Computed values

Formula	Space group	System	Method	Remark	EA [eV]	experiment
GaAlSe$_3$	-	V$_\text{Se}^{0}$ defect (next to 2 Al and 1 Ga) in a sheet, simulation box of 60 atoms	DFT-r2SCAN	doubtful	4.00	-
(11-20)-oriented trigonal ordered Mg$_{0.25}$Zn$_{0.75}$S$_{0.25}$Se$_{0.75}$ surface	P3m1	7.9 Å slab	DFT-HSE06	-	3.26	-
monoclinic dithallium tritelluride (Tl$_2$Te$_3$)	C2/c	(010) surface plane, 12.9 Å slab	DFT-HSE06	-	3.79	-
(001)-oriented tetragonal SrAgBi surface	P4/nmm	7.5 Å slab	TASK	-	1.43	-
BeCu2Br4	I-42m	(100) surface, 14.0 Å film	DFT-PBEsol	-	3.47	-
(11-20)-oriented rhombohedral Al$_2$NP surface	R3m	3.5 Å slab	DFT-PBEsol	-	3.27	-
(100)-oriented tetragonal Cs$_3$H$_2$F surface	I4/mmm	10.8 Å slab	DFT-HSE06	-	0.81	-
orthorhombic gallium(III) arsenate (GaAsO$_4$)	C222$_1$	(110) surface plane, 15.0 Å slab	LAK	-	4.91	-
ZnO	I4/m	(110) surface, 17.4 Å film	DFT-HSE06	-	3.81	ZnO (P63mc): electron affinity = 4.45 eV
orthorhombic HBiSe$_2$O$_6$	Cmc2$_1$	2D sheet, layer number N = 1	HLE16	doubtful	4.17	-
(010)-oriented monoclinic Ba$_3$Zn$_2$P$_4$ surface	C2/m	8.6 Å slab	HSE03	-	2.37	-
trigonal Li$_2$PdBr$_6$	P-31m	2D sheet, 2-layer stack	HSE06+D3	-	5.57	-
(001)-oriented α-LiAlSi$_2$O$_6$ surface	-	9.8 Å slab	v2-sregTM	-	2.94	-
(010)-oriented monoclinic ordered In$_{0.5}$Ga$_{0.5}$P$_{0.5}$Sb$_{0.5}$ surface	Cm	4.2 Å slab	DFT-PBEsol	-	3.71	-
(11-20)-oriented rhombohedral GaAl$_4$N$_2$As$_3$ surface	R3m	3.7 Å slab	HISS	doubtful: the cells may differ in a second way, such as a distortion that only some of them made, so their differences needn't come from the stated change	3.34	-
tetragonal MnCoSe$_2$	P-4m2	2D sheet, 2-layer stack	DFT-HSE06	doubtful	4.96	-
Ga5N2PAs2	R3m	(11-20) surface, 3.6 Å film	HSEsol	-	3.34	-
Sr2SnS3	C2/c	(100) surface, 12.6 Å film	DFT-HSE06	-	1.43	-
Pb3SeTe2	C2/c	(010) surface, 6.7 Å film	DFT-HSE06	-	4.29	-
(11-20)-oriented rhombohedral ordered Ga$_{1.5}$Al$_{0.5}$NP surface	R3m	3.5 Å slab	r²SCAN+SOC	-	3.18	-
(110)-oriented cubic SrCaSi surface	F-43m	5.2 Å slab	HSE12s	-	2.37	-
(100)-oriented tetragonal Cs$_2$MgSnTe$_4$ surface	I-42m	13.6 Å slab	PBEsol+D3(BJ)	-	3.83	-
SSb2SeTe	-	neutral missing Se atom in a sheet, supercell of 20 atoms	TASK	doubtful	3.94	-
(001)-oriented tetragonal Ti$_2$GeO$_6$ surface	P4$_2$/mnm	13.2 Å slab	LDA+U	-	4.26	-